{"formula": "tetragonal CaLaPd5As2", "sg": "P4/mmm, no. 123", "xc": "HSE06 hybrid DFT", "density of electronic states g(E) within roughly 0.4 eV on either side of the Fermi level [states/eV per atom]": 0.214}
{"formula": "tetragonal La2Ni3PtSi4", "sg": "P-4m2, no. 115", "xc": "HISS", "volume [Å³ per atom]": 16.3}
{"formula": "tetragonal La2NiAl4Ge2", "sg": "I4/mmm, no. 139", "case": "point defect Sr_{La}, 1 out of 8", "xc": "r2SCAN+rVV10", "density of electronic states g(E) within roughly 0.4 eV on either side of the Fermi level [states/eV per atom]": 0.422}
{"formula": "MnFe4Co", "sg": "P3m1", "xc": "r2SCAN meta-GGA", "density of electronic states g(E) within roughly 0.4 eV on either side of the Fermi level [states/eV per atom]": 1.303}